Crystal & Symmetry & Case & Theory & Remark & Result \\
\hline
Sc2S1.5Se1.5 & Fddd & random alloy & r²SCAN & - & mixing energy 7.2 meV per atom; Ω (regular solution model) 0.048 eV per shared site; crystal density 3.74 g/cc; deviation from Vegard's law, (V − V_Vegard)/V_Vegard 0.0 % \\
Pt3Ge0.75Ga0.25 & I4/mcm & random alloy & r²SCAN & The cell didn't keep the structure that is given, since the atoms of one kind of site moved 0.19 Å together, so its values are those of a distorted form & mixing energy -9.6 meV per atom; Ω (regular solution model) -0.205 eV per shared site; crystal density 17.88 g/cc; deviation from Vegard's law, (V − V_Vegard)/V_Vegard 0.4 % \\
Ag0.492Rh0.508 & Fm-3m, no. 225 & randomly substituted solid solution & r²SCAN & - & mixing energy 231.8 meV per atom; Ω (regular solution model) 0.927 eV per shared site; crystal density 11.37 g/cc; deviation from Vegard's law, (V − V_Vegard)/V_Vegard -0.2 % \\
Pb0.629Ge0.371Te & Fm-3m & random alloy & r2SCAN+rVV10 & The cell didn't keep the structure that is given, since the atoms of one kind of site moved 0.13 Å together, so its values are those of a distorted form & mixing energy 21.4 meV per atom; Ω (regular solution model) 0.183 eV per shared site; crystal density 7.39 g/cc; deviation from Vegard's law, (V − V_Vegard)/V_Vegard 3.0 % \\
Mn0.5Cr1.5B & I4/mcm, no. 140 & randomly substituted solid solution & r²SCAN & - & mixing energy 8.4 meV per atom; Ω (regular solution model) 0.067 eV per shared site; crystal density 6.90 g/cc; deviation from Vegard's law, (V − V_Vegard)/V_Vegard 1.2 % \\
Ni2.25Nb0.75P & I-4, no. 82 & randomly substituted solid solution & r²SCAN & The cell didn't keep the structure that is given, since its atoms moved up to 1.5 Å from their sites and it was strained by 15%, so its values are those of a distorted form & mixing energy 47.1 meV per atom; Ω (regular solution model) 0.335 eV per shared site; crystal density 7.85 g/cc; deviation from Vegard's law, (V − V_Vegard)/V_Vegard 6.5 % \\
In0.745Sb0.255P & F-43m, no. 216 & randomly substituted solid solution & r2SCAN+rVV10 & The cell didn't keep the structure that is given, since its atoms moved up to 1.5 Å from their sites, so its values are those of a distorted form & mixing energy 7.5 meV per atom; Ω (regular solution model) 0.079 eV per shared site; crystal density 4.77 g/cc; deviation from Vegard's law, (V − V_Vegard)/V_Vegard -3.4 % \\
Ba2YRu0.25Ir0.75O6 & Fm-3m, no. 225 & randomly substituted solid solution & r²SCAN & - & mixing energy 1.7 meV per atom; Ω (regular solution model) 0.091 eV per shared site; crystal density 7.16 g/cc; deviation from Vegard's law, (V − V_Vegard)/V_Vegard 0.1 % \\
Ta0.75Cr0.25 & Im-3m, no. 229 & randomly substituted solid solution & r²SCAN & - & mixing energy 119.1 meV per atom; Ω (regular solution model) 0.635 eV per shared site; crystal density 14.73 g/cc; deviation from Vegard's law, (V − V_Vegard)/V_Vegard 0.5 % \\
MgV0.75Al1.25O4 & I41/amd, no. 141 & randomly substituted solid solution & r2SCAN+U & - & mixing energy 11.9 meV per atom; Ω (regular solution model) 0.177 eV per shared site; crystal density 3.83 g/cc; deviation from Vegard's law, (V − V_Vegard)/V_Vegard 0.3 % \\
Ge0.625Zn0.375Se & Pnma, no. 62 & randomly substituted solid solution & r2SCAN+rVV10 & The cell didn't keep the structure that is given, since its atoms moved up to 1.7 Å from their sites and it was strained by 10%, so its values are those of a distorted form; The semilocal gap was 0.05 eV narrower at other k-points than at the end members' valleys, so the gap is too wide by about that & mixing energy 80.1 meV per atom; Ω (regular solution model) 0.683 eV per shared site; crystal density 5.13 g/cc; deviation from Vegard's law, (V − V_Vegard)/V_Vegard 1.2 % \\
Y6W0.5Te0.5O12 & R-3, no. 148 & randomly substituted solid solution & r²SCAN & - & mixing energy 0.0 meV per atom; Ω (regular solution model) 0.003 eV per shared site; crystal density 5.69 g/cc; deviation from Vegard's law, (V − V_Vegard)/V_Vegard 0.0 % \\
Ni2Si0.625Ge0.375O4 & Fd-3m, no. 227 & randomly substituted solid solution & r2SCAN+U & - & mixing energy 1.9 meV per atom; Ω (regular solution model) 0.058 eV per shared site; net spin moment ms 0.00 μ_B/atom; crystal density 5.60 g/cc; deviation from Vegard's law, (V − V_Vegard)/V_Vegard 0.0 % \\
La0.75Y0.25AgSb2 & P4/nmm, no. 129 & randomly substituted solid solution & r2SCAN+rVV10 & - & mixing energy 3.8 meV per atom; Ω (regular solution model) 0.081 eV per shared site; crystal density 7.67 g/cc; deviation from Vegard's law, (V − V_Vegard)/V_Vegard 0.1 % \\
Ca2.5Sr1.5IrO6 & R-3c, no. 167 & randomly substituted solid solution & r²SCAN & - & mixing energy 2.1 meV per atom; Ω (regular solution model) 0.025 eV per shared site; net spin moment ms 0.09 μ_B/atom; crystal density 5.81 g/cc; deviation from Vegard's law, (V − V_Vegard)/V_Vegard 0.3 % \\
Cu1.9In0.1O & Pn-3m & random alloy & r²SCAN & The cell didn't keep the structure that is given, since its atoms moved up to 1.3 Å from their sites, so its values are those of a distorted form & mixing energy 0.4 meV per atom; Ω (regular solution model) 0.014 eV per shared site; crystal density 6.30 g/cc; deviation from Vegard's law, (V − V_Vegard)/V_Vegard -0.5 % \\